Simulation summary

| Crystal | Space group | Theory | Energy above the rivals' mixture by the RPA [meV per atom] |
|---|---|---|---|
| AlB2-type TaB₂ | - | the RPA on the rivals' mixture (on r2SCAN's orbitals) | 54 |
| ZnAlAsSe | R3m | the RPA on the rivals' mixture (on r2SCAN's orbitals) | 5 |